DFT results

Q: What does r2SCAN give for MoPt2Cu (space group Pmmm)?
A: The density of states at the Fermi level with spin-orbit coupling is 0.58 per eV per atom.

Task: estimate the r2SCAN result for Cu2Cr3HfSe8 (space group R-3m).
Answer: density of states at the Fermi level with spin-orbit coupling 0.30 per eV per atom

Task: estimate the r2SCAN result for AuZn7 (space group Fm-3m).
Answer: density of states at the Fermi level with spin-orbit coupling 0.31 per eV per atom

Q: What does r2SCAN give for Li2BiWO6 (space group R3)?
A: The density of states at the Fermi level with spin-orbit coupling is 0.22 per eV per atom.